Calculated properties

AlN (P63mc), wurtzite structure, in tension along [10-10], other stresses relaxed; r2SCAN; volumetric strain at a tensile strain of 1% 0.5 %; volumetric strain at a tensile strain of 2.5% 1.3 %; volumetric strain at a tensile strain of 5% 2.6 %; volumetric strain at a tensile strain of 7.5% 3.9 %; volumetric strain at a tensile strain of 10% 5.1 %; volumetric strain at a tensile strain of 12.5% 6.2 %
transition state of the gas-phase reaction MoO2Br2 + Si(OOH)(OSiH3)3 → MoO2(OOSi(OSiH3)3)Br + HBr, singlet path; second reactant: a molecular model of a hydroperoxide; surface modeled: silica; ωB97X-D3(BJ) (remark: another of the model's groups binds in the highest saddle, which may lie too low); d(H–Br) of the forming bond 1.62 Å; MBO(H···Br) for the bond being formed 0.60
the reaction TiBr4* + SiH3* → TiBr3* + SiH3Br* on Si-terminated C49-TiSi2(021) (axes a < c < b); r2SCAN+rVV10//rev-vdW-DF2 (remark: this method puts whole depositions too far uphill; the surface itself rearranges); ΔE of reaction with adsorbates at infinite separation -0.09 eV
amorphous In-Ga-Zn oxide (In:Ga:Zn = 1:1:4), Zn atom (bonded to 4 O; to 5 O without the defect; 3.62 Å from the defect) at an O vacancy (charge 0; the missing O was bonded to 1 In, 1 Ga and 1 Zn; nearest metals Ga at 1.4 Å, Zn at 1.5 Å, In at 2.8 Å, Ga at 3.3 Å and Zn at 3.5 Å); LAK on r2SCAN geometries (remark: such values missed their lab check; a learned potential made the glass); ⁶⁷Zn C_Q -8.6 MHz
pristine Cu(100), ordered monolayer of the carboxylic acid C12H24O2 (R-COOH → RCOO* + ½ H2, R = undecyl), 5.26 molecules per square nanometre, with 2 in the computational cell; rev-vdW-DF2 (remark: this kind of calculation missed its lab check; such tilts were far too large); avg. tail tilt vs. surface normal 28.5 °
low-density amorphous structure of InGaZnO4 at 5.53 grams per cubic centimetre, O vacancy (charge +1; the missing O was bonded to 1 Ga and 2 Zn; nearest metals Ga at 1.8 Å, Zn at 1.9 Å, Zn at 2.2 Å, Zn at 3.2 Å and Zn at 3.5 Å); HSE06 (remark: not checked against measurements; a learned potential made the glass); energy of charge state q minus the mean energy of states q−1 and q+1 (q is never stable when positive) 0.77 eV
amorphous 1:3:2 indium-gallium-zinc oxide, In atom (neighbours O at 1.96, 2.08, 2.10 and 2.14 Å; nearest metal Ga at 3.14 Å; 2.45 Å from the defect) at an O vacancy (charge +2; the missing O was bonded to 1 In, 1 Ga and 2 Zn; nearest metals In at 2.4 Å, Zn at 2.5 Å, Zn at 2.8 Å, Ga at 3.0 Å and Ga at 3.3 Å); HSE06 ΔSCF on r2SCAN geometries (remark: not checked against measurements; a learned potential made the glass; without the cell's charged background, about 0.2 eV higher per unit of positive charge); In 3d core-level binding energy shift relative to the In average in the defect-free film 0.30 eV
Si(100)-(2×1):NH2,H with one NH2 and one H per dimer and the NH2 groups aligned along one side of the row, reaction N-H* + SiH2Cl2 → N-SiH2Cl* + HCl (first ligand exchange), 1.18 nm² surface cell; r2SCAN+rVV10; bond distance of the new Si-N bond in the product state 1.70 Å